DFT results

non-crystalline In–Ga–Zn oxide with [In]:[Ga]:[Zn] = 3:2:1, O atom (neighbours Ga at 1.88 Å (which has 4 O), Zn at 1.97 Å (4 O), In at 2.05 Å (5 O); 2.72 Å from the defect) at an O vacancy (charge 0; the missing O was bonded to 1 In and 2 Ga; nearest metals Ga at 1.5 Å, In at 1.9 Å, Ga at 2.2 Å, Ga at 3.4 Å and Ga at 3.5 Å), smeared by 1 eV, energy axis anchored to the peak position measured for ZnO by LAK with a full core hole on r2SCAN geometries (remark: not checked against measurements; a learned potential made the glass) => absorption cross-section at the only O K-edge peak 1.10 Mb
a-Ga$_{2}$O$_{3}$, O atom (neighbours Ga at 1.81 Å (which has 4 O), Ga at 1.84 Å (4 O), Ga at 1.95 Å (4 O)), defect-free, melt-quenched sample 7, broadened by 1 eV, energy scale aligned to the experimental peak of ZnO by r2SCAN with a full core hole (remark: not checked against measurements; a learned potential made the glass) => O K-edge XAS peak cross-section (1st of 3 peaks) 1.07 Mb, cross section at the 2nd of 3 maxima in the O K-edge NEXAFS 1.09 Mb, σ$_{abs}$ at the 3rd of 3 O K-edge peaks 1.05 Mb